DFT results

the 180° domain wall on (31-40) in wurtzite InN, an IDB* with a kink every 3½ cells, whose step moves those kinks by r2SCAN+rVV10 (remark: not checked against measurements; one structure has almost no gap) → wall energy 251 mJ/m², barrier for the whole wall to move one step 99.3 mJ/m²
reaction Ru(acac)2(CO)2* → Ru(acac)2(CO)* + CO* on Ru(0001), acac: acetylacetonate by harmonic transition-state theory on optB88-vdW//rev-vdW-DF2 (remark: the same calculation in rev-vdW-DF2 missed its lab check on barriers) → log10 of the forward rate constant in s⁻¹ (200 °C) 12.2, log10 of the forward rate constant in s⁻¹ (300 °C) 12.3, log10 of the forward rate constant in s⁻¹ (400 °C) 12.4, log10 of the backward rate constant in s⁻¹ (300 °C, per site at unit coverages) -0.5, log10 of the reaction probability per collision from the gas (300 °C) 0.0
Si(110) with adsorbed H covering the rest of the surface, band of the wag of SiH2 bonded to Cl and Ge (one mode per cell) at the reacting site before the step SiH2Cl* → SiH* + HCl(g) (at two bonded surface atoms (Ge-SiH2Cl and Ge-H)), in-plane cell area of 1.3 nm² by rev-vdW-DF2 (remark: not checked against measurements) → infrared intensity (per cell, field normal to the surface) 100 km/mol
o-hafnium dioxide [Pca2_1], Ir dopant on a Hf site, chemical potentials referenced to the elemental phases by r2SCAN with HSE06 band edges (remark: not checked against measurements) → formation energy with Fermi level in mid gap 10.05 eV, most stable charge with Fermi level in mid gap -1 e